RuAl [Pm3̄m, cubic], substitutional Ir impurity at the Ru site (Ir_Ru) by r²SCAN → net Bader charge of iridium -2.68 e, μ(Ir) 0 μ_B, shortest Ir-Al interatomic distance 2.59 Å, shortest Ir-Ru interatomic distance 2.98 Å